Simulation summary

rhodium aluminide (RhAl) (Pm-3m), Ni diffusion by exchange with a vacancy, on the Al sublattice, in a pair with one Al vacancy by optB86b-vdW on r2SCAN geometries (remark: the same calculation in r2SCAN missed its lab check) → activation energy of diffusion at a fixed vacancy concentration 2.89 eV
platinum dialuminide (PtAl2) (Fm-3m), Mo diffusion by exchange with a vacancy, on the Al sublattice, in a pair with one Al vacancy by RPBE on r2SCAN geometries (remark: the same calculation in r2SCAN missed its lab check) → activation energy of diffusion at a fixed vacancy concentration 1.29 eV
tantalum mononitride (TaN) (P-62m), K diffusion by exchange with a vacancy, on the Ta sublattice, in a pair with one Ta vacancy by PBEsol on r2SCAN geometries (remark: the same calculation in r2SCAN missed its lab check; may not be converged with the cell's size) → activation energy of diffusion at a fixed vacancy concentration 4.48 eV
RhSi (Pnma), Pd migration by the vacancy mechanism, on Rh's site, paired with a vacancy of Rh, axes b < a < c by RPBE on r2SCAN geometries (remark: the same calculation in r2SCAN missed its lab check; an upper bound) → activation energy of diffusion at a fixed vacancy concentration 2.57 eV
niobium mononitride (NbN) (P-6m2), Ge diffusion by exchange with a vacancy, on the N sublattice, in a pair with one N vacancy by RPBE on r2SCAN geometries (remark: the same calculation in r2SCAN missed its lab check; a structure wasn't relaxed in its final electronic state) → activation energy of diffusion at a fixed vacancy concentration 3.17 eV
titanium disilicide (TiSi2) (Fddd), Rh diffusion by exchange with a vacancy, starting from an Rh_Si–V_Si pair, whose minimum-energy arrangement puts Rh on the Ti sublattice, with a < b < c by r²SCAN (remark: this method missed its lab check) → activation energy of diffusion at a fixed vacancy concentration 0.16 eV
Ni2Al3 (P-3m1), Si migration by the vacancy mechanism, on Ni's site, paired with a vacancy of Ni by PBEsol on r2SCAN geometries (remark: the same calculation in r2SCAN missed its lab check; the whole cell distorts, so it may depend on the cell's size; an upper bound) → activation energy of diffusion at a fixed vacancy concentration 2.54 eV
trimolybdenum silicide (Mo3Si) (Pm-3n), W diffusion by exchange with a vacancy, on the Mo sublattice, in a pair with one Mo vacancy by optB86b-vdW on r2SCAN geometries (remark: the same calculation in r2SCAN missed its lab check; an upper bound) → activation energy of diffusion at a fixed vacancy concentration 3.04 eV
Ta2AlC (P63/mmc), Mn migration by the vacancy mechanism, on Al's site, paired with a vacancy of Al by RPBE on r2SCAN geometries (remark: the same calculation in r2SCAN missed its lab check) → activation energy of diffusion at a fixed vacancy concentration 0.92 eV
hafnium monocarbide (HfC) (Fm-3m), Zr diffusion by exchange with a vacancy, on the Hf sublattice, in a pair with one Hf vacancy by r²SCAN (remark: this method missed its lab check; a lower path may be missing) → activation energy of diffusion at a fixed vacancy concentration 4.92 eV
OsAl (Pm-3m), Sn migration by the vacancy mechanism, on Al's site, paired with a vacancy of Al by optB86b-vdW on r2SCAN geometries (remark: the same calculation in r2SCAN missed its lab check; an upper bound) → activation energy of diffusion at a fixed vacancy concentration 3.33 eV
Ni2Si (Pnma), Na migration by the vacancy mechanism, on Ni's site, paired with a vacancy of Ni, axes b < a < c by PBEsol on r2SCAN geometries (remark: the same calculation in r2SCAN missed its lab check) → activation energy of diffusion at a fixed vacancy concentration 1.26 eV
TaC (Fm-3m), Hf migration by the vacancy mechanism, on Ta's site, paired with a vacancy of Ta by RPBE on r2SCAN geometries (remark: the same calculation in r2SCAN missed its lab check) → activation energy of diffusion at a fixed vacancy concentration 5.37 eV
Nb4N3 (I4/mmm), Ta migration by the vacancy mechanism, on Nb's site, paired with a vacancy of Nb by r²SCAN (remark: this method missed its lab check) → activation energy of diffusion at a fixed vacancy concentration 3.52 eV
dipalladium silicide (Pd2Si) (P-62m), Mg diffusion by exchange with a vacancy, on the Pd sublattice, in a pair with one Pd vacancy by r²SCAN (remark: this method missed its lab check; the whole cell distorts, so it may depend on the cell's size) → activation energy of diffusion at a fixed vacancy concentration 1.14 eV
ruthenium monosilicide (RuSi) (Pm-3m), La diffusion by exchange with a vacancy, on the Si sublattice, in a pair with one Si vacancy by RPBE on r2SCAN geometries (remark: the same calculation in r2SCAN missed its lab check) → activation energy of diffusion at a fixed vacancy concentration 1.29 eV
Ru2Al3 (I4/mmm), Li diffusion by exchange with a vacancy, on the Al sublattice, in a pair with one Al vacancy by PBEsol on r2SCAN geometries (remark: the same calculation in r2SCAN missed its lab check; an upper bound) → activation energy of diffusion at a fixed vacancy concentration 0.89 eV
Ta2C (P-3m1), Os migration by the vacancy mechanism, on Ta's site, paired with a vacancy of Ta by PBEsol on r2SCAN geometries (remark: the same calculation in r2SCAN missed its lab check) → activation energy of diffusion at a fixed vacancy concentration 2.87 eV
TiC (Fm-3m), Sn migration by the vacancy mechanism, on C's site, paired with a vacancy of C by optB86b-vdW on r2SCAN geometries (remark: the same calculation in r2SCAN missed its lab check) → activation energy of diffusion at a fixed vacancy concentration 2.78 eV
Ti2CN (I41/amd), La migration by the vacancy mechanism, an ordered alloy, on Ti's site, paired with a vacancy of Ti by r²SCAN (remark: this method missed its lab check) → activation energy of diffusion at a fixed vacancy concentration 3.74 eV
titanium diboride (TiB2) (P6/mmm), Os diffusion by exchange with a vacancy, on the Ti sublattice, in a pair with one Ti vacancy by RPBE on r2SCAN geometries (remark: the same calculation in r2SCAN missed its lab check; may not be converged with the cell's size) → activation energy of diffusion at a fixed vacancy concentration 4.76 eV
copper dialuminide (CuAl2) (I4/mcm), Cd diffusion by exchange with a vacancy, on the Al sublattice, in a pair with one Al vacancy by optB86b-vdW on r2SCAN geometries (remark: the same calculation in r2SCAN missed its lab check; an upper bound) → activation energy of diffusion at a fixed vacancy concentration 0.42 eV
molybdenum monocarbide (MoC) (P-6m2), Be diffusion by exchange with a vacancy, on the Mo sublattice, in a pair with one Mo vacancy by RPBE on r2SCAN geometries (remark: the same calculation in r2SCAN missed its lab check) → activation energy of diffusion at a fixed vacancy concentration 1.99 eV
tantalum heminitride (Ta2N) (P-31m), Ga diffusion by exchange with a vacancy, on the Ta sublattice, in a pair with one Ta vacancy by RPBE on r2SCAN geometries (remark: the same calculation in r2SCAN missed its lab check) → activation energy of diffusion at a fixed vacancy concentration 3.03 eV
TaB2 (P6/mmm), Ge migration by the vacancy mechanism, on Ta's site, paired with a vacancy of Ta by PBEsol on r2SCAN geometries (remark: the same calculation in r2SCAN missed its lab check) → activation energy of diffusion at a fixed vacancy concentration 4.83 eV
Mo3Al (Pm-3n), Ta diffusion by exchange with a vacancy, on the Mo sublattice, in a pair with one Mo vacancy by RPBE on r2SCAN geometries (remark: the same calculation in r2SCAN missed its lab check; an upper bound) → activation energy of diffusion at a fixed vacancy concentration 3.30 eV
vanadium mononitride (VN) (P-6m2), Na diffusion by exchange with a vacancy, substituting for V, as a complex with a vacant V site by PBEsol on r2SCAN geometries (remark: the same calculation in r2SCAN missed its lab check; a structure wasn't relaxed in its final electronic state) → activation energy of diffusion at a fixed vacancy concentration 2.17 eV
cobalt disilicide (CoSi2) (Fm-3m), Sb diffusion by exchange with a vacancy, on the Si sublattice, in a pair with one Si vacancy by optB86b-vdW on r2SCAN geometries (remark: the same calculation in r2SCAN missed its lab check; an upper bound) → activation energy of diffusion at a fixed vacancy concentration 1.23 eV
Ni3Si (Pm-3m), Co migration by the vacancy mechanism, on Ni's site, paired with a vacancy of Ni by optB86b-vdW on r2SCAN geometries (remark: the same calculation in r2SCAN missed its lab check; an upper bound) → activation energy of diffusion at a fixed vacancy concentration 1.10 eV
IrAl (Pm-3m), W diffusion by exchange with a vacancy, on the Ir sublattice, in a pair with one Ir vacancy by optB86b-vdW on r2SCAN geometries (remark: the same calculation in r2SCAN missed its lab check; may not be converged with the cell's size; a structure wasn't relaxed in its final electronic state; an upper bound) → activation energy of diffusion at a fixed vacancy concentration 4.85 eV
purple gold (AuAl2) (Fm-3m), Zn diffusion by exchange with a vacancy, on the Al sublattice, in a pair with one Al vacancy by r²SCAN (remark: this method missed its lab check) → activation energy of diffusion at a fixed vacancy concentration 1.06 eV
RuTi (Pm-3m), Nb diffusion by exchange with a vacancy, on the Ru sublattice, in a pair with one Ru vacancy by r²SCAN (remark: this method missed its lab check; a structure wasn't relaxed in its final electronic state; an upper bound) → activation energy of diffusion at a fixed vacancy concentration 4.16 eV